First-principles data

the product complex of the gas-phase oxygen transfer RhCp + N2O → RhOCp + N2 (spin triplet) was studied in ωB97M-V//ωB97X-D3(BJ) (remark: not checked against measurements), where its H − H(separated reactants) at 298 K equals -225.1 kJ/mol. an intermediate minimum on the potential energy surface for the gas-phase ligand exchange AlF₃ + BCl₃ → AlClF₂ + BCl₂F (singlet state, after bond formation but before bond cleavage) was studied in PBE0-D3(BJ)//ωB97X-D3(BJ) (remark: not checked against measurements), where its H − H(separated reactants) at 298 K equals -70.1 kJ/mol. the reactant complex of the gas-phase oxidative addition Ru(cymene) + SiH2Cl2 → RuH(SiHCl2)(cymene) (triplet; cymene: p-cymene) was studied in PW6B95-D3(BJ)//ωB97X-D3(BJ) (ωB97X-V for some structures) (remark: not checked against measurements), where its H − H(separated reactants) at 298 K equals -22.1 kJ/mol. Within PBE0-D3(BJ)//ωB97X-D3(BJ), the product complex of the gas-phase reaction Hf(CH3O)(MeCp)2(CH3) + Si(NH2)4 → Hf(NHSi(NH2)3)(CH3O)(MeCp)(CH3) + MeCpH (singlet; second reactant: a molecular model of an amino group; surface modeled: silicon nitride; MeCpH: 1-methylcyclopentadiene) (remark: not checked against measurements) is found to have a H − H(separated reactants) at 298 K of 3.8 kJ/mol.